Within r²SCAN+rVV10, TaSnTe$_{4}$ (P2/m, no. 10) is found to have a mean density of states in a window of roughly ±0.2 eV centred on E$_{F}$ of 0.366 states/eV per atom.
Within GGA-PBE, ordered GeS$_{0.5}$Te$_{0.5}$ (Cm, no. 8) (-2% biaxial strain in the (001) plane) is found to have an atomic volume of 24.5 Å3/atom.
HgZn$_{5}$O$_{6}$ (P3m1, no. 156) was studied in SevenNet-0 (machine-learned potential), where its K$_{0}$ equals 121 GPa.
Within DFT-LDA, Co$_{3}$Pt$_{2}$Ni$_{3}$ (P$\bar{4}$m2, no. 115) (+0.8% biaxial strain in the (001) plane) is found to have a lattice strain perpendicular to the (001) planes of -0.932 %.
Within GGA-PBEsol, Ti$_{2}$ZrVSi$_{4}$ (Pmmm, no. 47) is found to have a formation enthalpy of -0.53 eV per atom.
Within GGA-PBE, ordered In$_{0.5}$Ga$_{1.5}$BP$_{3}$ (P$\bar{4}$m2, no. 115) is found to have an electron effective mass m* of 0.30 m0.
Within r²SCAN+rVV10, Hf$_{3}$Nb$_{3}$C$_{4}$ (P3m1, no. 156) (remark: doubtful: it includes the strain energy of another functional's geometry) is found to have a formation enthalpy of -0.68 eV per atom.
HMnO$_{2}$ (P2$_{1}$/c, no. 14) (+1.5% uniaxial strain along [100]) was studied in DFT-LDA, where its distance from oxygen to the furthest atom in its first coordination sphere equals 1.247 Å and its mean ε$_{trans}$ equals -0.473 %.